* wurtzite ZnO with Ca on 25% of the cation sites, (0001) film at +3% biaxial strain, one quasi-random Zn36Ca12O48 cell: r²SCAN+rVV10 (remark: not checked against measurements) longitudinal bulk acoustic wave velocity along the c axis, open circuit 5.75 km/s
* S-doped wurtzite Zn0.67Mg0.33O (8.33% anion substitution), zero stress, one Zn32Mg16O44S4 special quasirandom structure (SQS): r2SCAN (remark: not checked against measurements) longitudinal bulk acoustic wave velocity along the c axis, open circuit 6.79 km/s